DFT results

[HSE06] Zr2Si2Te3S4 [P-1, no. 2]: calculated least direct gap = 0.56 eV, calculated band gap with spin-orbit coupling = 0.43 eV
[r2SCAN] LaCaO2 [R-3m, no. 166], (10-17) facet: surface energy = 0.81 J/m2
[r2SCAN] K2SbOF5 [P21/m, no. 11], (20-1) facet: surface energy = 0.20 J/m2
[r2SCAN] AlGa26NbTi8SrO5 [I4mm, no. 107]: volume = 14.7 Å³/atom
[DD-r2SCANH with spin-orbit coupling] MoTe2O7 [Pmn21, no. 31]: excess of the least direct gap over the band gap by DD-r2SCANH = 0.17 eV
[r2SCAN] Sn5Rh2NaK [I4/mcm, no. 140]: net moment = 0.00 μB/atom
[r2SCAN] ZrHfMgCN2 [P3m1, no. 156], (01-13) facet: surface energy = 1.70 J/m2
[r2SCAN+rVV10] AlIrI2Br4 [C2/c]: shear modulus = 13 GPa, Young's modulus = 32 GPa